First-principles data

formula & space group & system & functional & remark & result \\
\hline
C18H16Se2 & P21/c & - & PBEsol+D3 & doubtful: it includes the strain energy of another functional's geometry & formation energy -0.01 eV/atom \\
Ti5W & P6/mmm & - & MACE-MPA-0 (machine-learned potential) & - & formation energy 0.09 eV/atom \\
SrWF6 & Fm-3m & - & PET-OMat-S (machine-learned potential) & without LO-TO splitting & highest Γ-point phonon frequency 592 cm^-1 \\
C12H11Cl3CoN6 & P-1 & at 2 GPa & HSE06+D3(BJ) & - & magnetic moment 0.09 μB/atom \\
scandium bromide & P63/m & - & DFT-PBEsol & doubtful & effective mass of electrons 1.32 mₑ \\
AgAu2CoIn2 & P3m1 & - & DFT-PBEsol & - & mean density of states in a window of roughly ±0.2 eV centred on EF 0.566 states/eV per atom \\
CSe & Pnma & at 0.5 GPa & SCAN0 & - & calculated electronic band gap 4.63 eV \\
LaTiAl2O6 & P4/mmm & on the lattice of LaYAl2O6 & r²SCAN+rVV10 & - & mean density of states in a window of roughly ±0.2 eV centred on EF 0.139 states/eV per atom; spin polarisation in the vicinity of the Fermi level 100 %; largest on-site spin moment 1.074 Bohr magnetons \\
AgNiI4 & C2 & +3% shear strain between [010] and [100] & DFT-PBEsol & - & magnetic moment 0.00 μB/atom \\
W2MoReSe8 & Imm2 & - & r²SCAN+D3(BJ) & - & unit-cell edge length a 3.283 Å; lattice parameter b 26.11 Å; unit-cell parameter c 5.732 Å; theoretical density 8.665 g/cm^3; mean distance to the closest neighbouring atom 2.516 Å; min. Se–1NN distance 2.481 Å \\
Y2Hf2Rh3 & R-3m & - & DFT-PBEsol & - & calculated electronic band gap 0.00 eV \\
NaTiSe4 & P21/c & - & DFT-PBEsol & - & lowest zone-center optical phonon frequency (negative if imaginary) 31.77 cm^-1 \\